KTaO$_{3}$ crystallizing in the ilmenite structure type, zero applied stress | GGA-PBEsol (remark: not checked against measurements; the ilmenite-type cell's phonons weren't tested) | energy relative to the perovskite phase 214.1 meV per formula unit
amorphous In-Zn oxide (In:Zn = 1:3), O vacancy (charge +1; the missing O was bonded to 4 Zn; nearest metals Zn at 1.9 Å, Zn at 2.1 Å, Zn at 2.3 Å, Zn at 2.4 Å and Zn at 3.4 Å) | LAK on r2SCAN geometries (remark: not checked against measurements; a learned potential made the glass; the structure isn't a minimum in HSE06; it may ionize in a larger cell; this form is never the stable one in HSE06) | standard deviation of the whole ESR pattern from In, Ga and H hyperfine splittings 9.0 mT | standard deviation of the whole ESR pattern from In, Ga and H hyperfine splittings (without the nucleus that adds most) 7.0 mT | participation ratio of the spin (as a share of a cell of about 150 atoms) 0.095